Calculated properties

## ordered Tl₄Al₂SiTe₁.₅Se₅.₅ (P1)
HSE results
calculated band gap: 1.23 eV

## Sr₂₉La₂O₃₂ (I4/mmm), elements: metals
r²SCAN results
lowest antisite pair formation energy: -0.17 eV

## KInSe (Cmcm)
r²SCAN+rVV10 results
bulk modulus: 29 GPa

## beryllium carbonate (P3₁21)
r²SCAN+rVV10 results
mean atomic volume: 8.6 Å3/atom

## ZrPtIn (P-62c)
r²SCAN results
net magnetization: 0.00 Bohr magnetons per atom

## Cs₂PtTe₂ (C2/m)
r²SCAN+rVV10 results
net magnetization: 0.00 Bohr magnetons per atom

## ScHf4Te4 (I4/m)
GGA-PBEsol results
theoretical density: 9.93 g cm⁻³
formation energy with respect to competing phases: 109 meV per atom
density of states at the Fermi level: 0.73 per eV per atom

## Cu₂Au₃Al₁₂Si (C2/m)
r²SCAN results
mean atomic volume: 17.2 Å3/atom